| compound | space group | measured | method | result |
|---|---|---|---|---|
| Sr23CoNb4O32 | Cm | - | r²SCAN | crystal density 4.75 g/cm^3; ΔE vs. competing phases 101 meV per atom; cohesive energy per atom 5.61 eV per atom |
| NaTiSi2O6 | C2/c | - | r²SCAN | crystal density 3.38 g/cm^3; ΔE vs. competing phases -15 meV per atom; cohesive energy per atom 6.17 eV per atom |
| Ca3Al2P4 | C2/c | density 2.474 g/cm³ (monoclinic, 200 K, calculated from X-ray cell) | r2SCAN+rVV10 | crystal density 2.50 g/cm^3; ΔE vs. competing phases -35 meV per atom; cohesive energy per atom 4.35 eV per atom |
| TmLuOs | Pnma | - | r²SCAN | crystal density 13.29 g/cm^3; ΔE vs. competing phases 13 meV per atom; N(E_F) 0.23 per eV per atom |
| CaV5O7 | P21 | - | r2SCAN+U | crystal density 5.00 g/cm^3; ΔE vs. competing phases 17 meV per atom |
| famatinite (Cu3SbS4) | - | density 4.687 g/cm³ (famatinite, 299 K, X-ray density) | r2SCAN+rVV10 | crystal density 4.79 g/cm^3; ΔE vs. competing phases 18 meV per atom; cohesive energy per atom 3.73 eV per atom |
| cubic Rb2S | - | density 2.91 g/cm³ (cubic, 298 K), cohesive energy 2.75 eV per atom (heats of formation) | r2SCAN+rVV10 | crystal density 2.95 g/cm^3; ΔE vs. competing phases -423 meV per atom; cohesive energy per atom 2.81 eV per atom |
| TaRu3 | P63/mmc | - | r²SCAN | crystal density 13.84 g/cm^3; ΔE vs. competing phases 76 meV per atom; cohesive energy per atom 6.90 eV per atom; N(E_F) 1.21 per eV per atom |
| PbSb2Te4 | R-3m | - | r2SCAN+rVV10 | crystal density 6.87 g/cm^3; ΔE vs. competing phases 7 meV per atom; cohesive energy per atom 2.90 eV per atom |
| SrPd5 | P6/mmm | density 9.266 g/cm³ (Cu5Ca type) | r2SCAN+rVV10 | crystal density 9.39 g/cm^3; ΔE vs. competing phases -5 meV per atom; cohesive energy per atom 4.39 eV per atom; N(E_F) 0.85 per eV per atom |
| hexagonal Pd2Ge | P-62m | density 10.69 g/cm³ (Fe2P type, X-ray density) | r²SCAN | crystal density 10.49 g/cm^3; ΔE vs. competing phases -64 meV per atom; cohesive energy per atom 4.54 eV per atom; N(E_F) 0.21 per eV per atom |
| Ca7Pt24GeO48 | Cmmm | - | GGA-PBEsol | crystal density 10.25 g/cm^3; ΔE vs. competing phases 30 meV per atom; N(E_F) 0.22 per eV per atom |